| compound | symmetry | case | method | remark | Eb of the most stable configuration found (Eb > 0 for attraction) [eV] |
|---|---|---|---|---|---|
| copper | Fm-3m | Ru-C pair (Ru on Cu's site and interstitial C), 108 atoms in the defect-free supercell | PBEsol on rescaled r2SCAN geometries | not checked against measurements | 1.007 |